First-principles data

a model fitted to full electron-phonon transport (PBEsol, on bands fitted to HSE06's) gives Ga₃AlP₄ (space group I4̄2m) (carriers: electrons) an optimal orientation-averaged n-type S²σ from a model fitted to full e-ph matrix elements of 38 μW/(cm K²).